Formula & Case & Theory & Remark & Result \\
\hline
unsupported (110) nanosheet comprising 4 cationic layers of orthorhombic Pbcn-Hf$_{0.5}$Zr$_{0.5}$O$_2$ & indexed with a = 5.0 Å, b = 5.7 Å, c = 5.2 Å, alternating Hf/Zr layers, coverage of 2 H$_2$O per 39 Å² surface cell on each side & r²SCAN+rVV10 & not checked against measurements; sensitive to the arrangement of H; the k-mesh can miss a band edge & mean IE of the two faces 7.41 eV; electron affinity χ (two-surface average) 2.17 eV; calculated band gap E$_g$ (counting any surface states) 5.25 eV \\
unsupported (101) nanosheet comprising 8 cationic layers of orthorhombic Pca21-HfO$_2$ & bulk P along [001], H$_2$O surface density of 5 per 36 Å² on each of the two faces & r²SCAN+rVV10 & the same calculation in HSE06 missed its lab check; some molecules are loosely bound and turn easily; sensitive to the arrangement of H; the k-mesh can miss a band edge & ionisation energy from the bulk band edge (polarisation's positive face) 4.49 eV \\